First-principles data

| crystal | symmetry | case | theory | remark | result |
|---|---|---|---|---|---|
| reaction intermediate of PtCl2(CO) + SiH4 → PtH(SiH3)Cl2(CO) (oxidative addition, gas phase) | - | spin multiplicity 1, containing both the breaking and the forming bonds | ωB97X-D3(BJ) | - | d(Si–H) for the bond broken by the reaction 1.72 Å; Si-H Mayer bond order (bond broken by the reaction) 0.40; r(Pt–Si) for the bond made in the reaction 2.46 Å; Pt-Si MBO (bond formed on reaction) 0.59; r(Pt–H) for the bond made in the reaction 1.63 Å; Pt-H MBO (bond formed on reaction) 0.49 |
| monoclinic Ga2O3 | - | Li–Li defect pair (LiGa–LiGa), lowest formation energy configuration for each q | DFT-HSE06 | not checked against measurements | V_rel (q = -1, EF = VBM) 6.5 Å³; ΔV_rel (q = -1, EF = EC) -0.9 Å³ |
| Ta2C | P-3m1 | Si migration by the vacancy mechanism, on Ta's site, paired with a vacancy of Ta, rich limits set by the pure elements or spontaneous vacancies, ignoring other compounds | PBEsol on r²SCAN geometries | the same calculation in r2SCAN missed its lab check; diffusion in real samples may be far faster | activation energy for diffusion including vacancy formation in the tantalum-rich limit 8.31 eV; activation energy for diffusion including vacancy formation in the carbon-rich limit 7.31 eV |
| non-crystalline LaAlO3 | - | reaction La-O + H2O → La-OH + H-O of one molecule with one La-O bond, at a representative 2.5 Å La–O bond, with the attacked La coordinated by 8 O, and the leaving O by 1 Al and 3 La at 92°, 98° and 104° to that bond | rev-vdW-DF2 on r²SCAN+rVV10 geometries | barely checked against measurements; a learned potential made the glass; other bonds change too; probably about 0.2 eV too low, to judge by coupled cluster on molecules; the search is unsure in glasses with a metal; includes the molecule's move from another atom, where it may react more easily; the attacked bond doesn't fully break; a higher saddle may lie on the way | Ea (from the molecule's lowest state next to the bond) 0.96 eV |
| gas-phase dissociative electron attachment e⁻ + AlH2(NHtBu) → AlH2 + NHtBu⁻ | - | - | CCSD(T)//ωB97X-D3(BJ) | not checked against measurements | thermochemical threshold at 0 K 3.60 eV |
| amorphous InGaZnO4 (a-InGaZnO4) | - | O atom (bonded to 1 In, 1 Ga and 1 Zn; 2.80 Å from the defect) at interstitial H (charge +1; as a hydroxyl; nearest metals Zn at 2.2 Å, Ga at 2.3 Å, In at 2.4 Å, In at 2.6 Å and Zn at 2.7 Å) | LAK on r²SCAN geometries | such values missed their lab check; a learned potential made the glass | NQCC C_Q for ¹⁷O 5.57 MHz |
| inward diffusive transport of carbon at the stepped (321)-oriented Mo surface | - | 1.8 × 10¹⁴ C atoms/cm², migration from the most favorable site no deeper than 2.15 Å to the most favorable one 2.15–4.3 Å deep | BEEF-vdW on rescaled rev-vdW-DF2 geometries | - | overall activation energy (no ZPE) 1.91 eV |
| bare W(110) | - | dichlorobis(cyclopentadienyl)hafnium adsorbed on a full inhibitor layer of bis(dimethylamino)dimethylsilane (bound by SiMe2(NMe2)2 → SiC4H12N* + C2H6N*; 1.3 per nm²), 1.48 nm² cell | r²SCAN+rVV10 | not checked against measurements; the inhibitors move aside, over an unknown barrier | molecular adsorption energy, E(surface + molecule) − E(surface) − E(molecule) -0.46 eV |